trigonal MgZnSSe [P3m1], uniaxial strain ∥ [0001]: +1.6%, transverse dimensions constant / PBEsol / strain energy: 1.744 meV per atom / σ (uniaxial, tension positive): 1.670 GPa
monoclinic HfNbSi2O8 [P2], -1.2% strain applied along the [100] axis / PET-OMAD-S (machine-learned potential) / strain energy: 0.790 meV per atom / σ (uniaxial, tension positive): -1.966 GPa
Ru2Rh3CoAl6 [Pmmm], -2% uniaxial strain along [001] / MACE-MPA-0 (machine-learned potential) / strain energy: 5.130 meV per atom / σ (uniaxial, tension positive): -6.181 GPa
alpha-quartz GeO2 [P3_221], +0.75% strain applied along the [1-100] axis / PBEsol / strain energy: 0.049 meV per atom / σ (uniaxial, tension positive): 0.339 GPa